With r2SCAN+rVV10, we obtain for CoNi2Bi2S2 (C2/m) a formation enthalpy of -0.3 eV atom⁻¹. With r2SCAN, we obtain for ErGa6 (P4/nbm) a formation enthalpy of -0.3 eV atom⁻¹. Calculations on MnHf5Sb3 (P6_3/mcm) with r2SCAN yield a formation enthalpy of -0.4 eV atom⁻¹. Calculations on Co2VB4 (Immm) with r2SCAN yield a formation enthalpy of -0.5 eV atom⁻¹.